Computed values

Formula & Space group & System & Functional & Remark & Ballistic quantum conductance at ΔEF = -0.2 eV [G₀] & Ballistic quantum conductance at ΔEF = -0.1 eV [G₀] & Ballistic quantum conductance at ΔEF = +0.1 eV [G₀] & Ballistic quantum conductance at ΔEF = +0.2 eV [G₀] \\
\hline
ZrAl3 & I4/mmm & freestanding [100]-oriented nanowire, 0.81 nm in diameter,, D0₂₃-type, 12 atoms per period along the axis, Al9Zr3, T = 300 K, I ∥ wire axis & PBEsol on rescaled r2SCAN geometries & not checked against measurements; functionals differ widely on its moments; its moments gain little, and may vanish with more k-points & 5.84 & 5.23 & 3.80 & 1.73 \\